Task: estimate the DFT (r2SCAN) result for the alpha-ZrSb$_{2}$(110) surface (outermost layer half a plane of Sb, subsurface Sb).
Answer: specific surface energy 0.9 J/m^2